Within DD-r²SCANH with spin-orbit coupling, lithium scandium bromide (space group C2) is found to have a calculated band gap of 5.6 eV. Pd3BrCl5 (space group P-1) was studied in HSE06, where its calculated band gap equals 2.0 eV. Within DD-r²SCANH with spin-orbit coupling, BaSiB2O6 (space group P1) is found to have a calculated band gap of 9.5 eV. Pt2IrO4 (space group P42/mmc) was studied in r2SCAN, where its calculated band gap equals 0.0 eV. Within PBE, GaAlSiO4 (space group P63) is found to have a calculated band gap of 4.0 eV. Ba2MgSb2 (space group Ibam) was studied in HSE06, where its calculated band gap equals 1.2 eV. Within HSE06, RuSiP3 (space group P-1) is found to have a calculated band gap of 1.5 eV. NaSiB3 (space group R-3m) was studied in r2SCAN, where its calculated band gap equals 2.8 eV.